ordered Cd0.25Hg0.25Zn0.5S in R3m, -4.5% strain along [11-20], no Poisson relaxation by MACE-MPA-0 (machine-learned potential) (remark: without LO-TO splitting) → maximum zone-center phonon frequency (no LO-TO splitting) 327 cm-1
TaTi2W3 in P4/mmm by HSE06 (remark: without LO-TO splitting) → maximum zone-center phonon frequency (no LO-TO splitting) 259 cm-1
Zn3InGaS6 in R3m by GGA-PBEsol (remark: without LO-TO splitting) → maximum zone-center phonon frequency (no LO-TO splitting) 385 cm-1
TaCu2Al in Fm-3m by PET-OMat-S (machine-learned potential) (remark: without LO-TO splitting) → maximum zone-center phonon frequency (no LO-TO splitting) 261 cm-1
FrTl2NbS4 in I-42m, +1.6% uniaxial strain along [110] by r²SCAN (remark: without LO-TO splitting) → maximum zone-center phonon frequency (no LO-TO splitting) 419 cm-1
CoB in Pnma, +3% biaxial strain in the (010) plane by GGA-PBEsol (remark: without LO-TO splitting) → maximum zone-center phonon frequency (no LO-TO splitting) 763 cm-1
Ga2AlB2N5 in R3m by GGA-PBEsol (remark: without LO-TO splitting) → maximum zone-center phonon frequency (no LO-TO splitting) 1165 cm-1
Nb2CuCS2 in P3m1, biaxially strained by -0.5% in the (11-20) plane by PET-OMat-S (machine-learned potential) (remark: without LO-TO splitting) → maximum zone-center phonon frequency (no LO-TO splitting) 600 cm-1
Zn3SnO in Pm-3m by GGA-PBEsol (remark: without LO-TO splitting) → maximum zone-center phonon frequency (no LO-TO splitting) 250 cm-1
MgCd2S2Se in P1 by PET-OMAD-S (machine-learned potential) (remark: without LO-TO splitting) → maximum zone-center phonon frequency (no LO-TO splitting) 281 cm-1
silver gallium telluride (AgGaTe2) in I-42d by GGA-PBEsol (remark: without LO-TO splitting) → maximum zone-center phonon frequency (no LO-TO splitting) 200 cm-1
ordered PtSe1.5Te0.5 in P3m1, uniaxial strain ∥ [1-100]: +1% by rVV10 (remark: without LO-TO splitting) → maximum zone-center phonon frequency (no LO-TO splitting) 199 cm-1
Hf3AgGa2 in P4/mmm by PET-OMat-S (machine-learned potential) (remark: without LO-TO splitting) → maximum zone-center phonon frequency (no LO-TO splitting) 194 cm-1
KNaSe in P4/nmm by r²SCAN+D4 (remark: without LO-TO splitting) → maximum zone-center phonon frequency (no LO-TO splitting) 213 cm-1
Ti3Ru4Cu in Pmmm by MACE-MPA-0 (machine-learned potential) (remark: without LO-TO splitting) → maximum zone-center phonon frequency (no LO-TO splitting) 278 cm-1
BaCa2O3 in Immm by Hartree-Fock+SOC (remark: without LO-TO splitting) → maximum zone-center phonon frequency (no LO-TO splitting) 415 cm-1
yttrium dialuminide (YAl2) in P6/mmm, +2% biaxial strain parallel to (0001), zero out-of-plane strain by r²SCAN (remark: without LO-TO splitting) → maximum zone-center phonon frequency (no LO-TO splitting) 340 cm-1
Al2PAs in C2/m by GGA-PBEsol (remark: without LO-TO splitting) → maximum zone-center phonon frequency (no LO-TO splitting) 455 cm-1
ordered Cs0.5Rb0.5VP2 in F-43m by PET-MAD-S 1.6 (machine-learned potential) (remark: without LO-TO splitting) → maximum zone-center phonon frequency (no LO-TO splitting) 475 cm-1
B2 TiRu in Pm-3m by GGA-PBEsol (remark: without LO-TO splitting) → maximum zone-center phonon frequency (no LO-TO splitting) 229 cm-1
TiZr2S3Se3 in P3m1 by r²SCAN+D3(BJ) (remark: without LO-TO splitting) → maximum zone-center phonon frequency (no LO-TO splitting) 342 cm-1
L12 PtNi3 in Pm-3m, +2% biaxial strain in the (110) plane, other dimensions held by GGA-PBEsol (remark: without LO-TO splitting) → maximum zone-center phonon frequency (no LO-TO splitting) 247 cm-1
Zr2Ir3Al2 in R-3m by PET-OMat-S (machine-learned potential) (remark: without LO-TO splitting) → maximum zone-center phonon frequency (no LO-TO splitting) 342 cm-1
CaY2SnC in P4/mmm by LDA (remark: without LO-TO splitting) → maximum zone-center phonon frequency (no LO-TO splitting) 439 cm-1